Calculated properties

1T-HfSe2 (P-3m1), -1.5% biaxial strain in the (0001) plane, other dimensions held by PBE+D3(BJ) -> mean distance to the nearest neighbour 2.654 Å, shortest distance from Hf to its first shell of neighbours 2.654 Å, longest distance from Hf to its first shell of neighbours 2.654 Å
ZrPtSi2 (Pmn21, no. 31), ε_biax = +2.4% in the (010) plane, all other strains zero by GGA-PBE -> mean distance to the nearest neighbour 2.628 Å, shortest distance from Zr to its first shell of neighbours 2.841 Å, longest distance from Zr to its first shell of neighbours 3.620 Å
wurtzite MgTe (P63mc) by GGA-PBE (remark: doubtful) -> mean distance to the nearest neighbour 2.817 Å, lattice constant c 7.499 Å, mean distance from the Mg site to its 4 nearest neighbours 2.818 Å [observed: a = 4.54, c = 7.39 Å (wurtzite, 298 K)]
YSc2InN4 (R3m, no. 160), ε_biax = +1.5% in the (0001) plane, all other strains zero by GGA-PBE -> mean distance to the nearest neighbour 2.335 Å, shortest distance from N to its first shell of neighbours 2.287 Å, longest distance from N to its first shell of neighbours 2.406 Å